| compound | space group | functional | remark | result |
|---|---|---|---|---|
| BaNaN | I4mm | HSE06 hybrid DFT | - | calculated smallest valence-to-conduction band gap at the same k-point 1.298 eV; directionally averaged hole effective mass (harmonic mean) 0.669 m0 |
| Hf3MoRu2 | P4/mmm | rMS-RPBEl | - | volume 17 Å^3/atom |
| Cd2Sn2PSb3 | C2 | HISS | - | me* 0.05 m0 |
| Mg2YAs2 | P-3m1 | DFT (PBEsol) | without LO-TO splitting | maximum zone-center phonon frequency (no LO-TO splitting) 285 cm^-1 |